[PBE] AuAlTe₂ (R-3m, rhombohedral): enthalpy of formation = -0.16 eV/atom
[PW91] TiVO₄ (Pc, monoclinic), -1.5% (010) biaxial strain: N(E) within ~0.4 eV of E_F = 0.380 states/eV per atom, maximum site-projected spin moment = 0.897 μ_B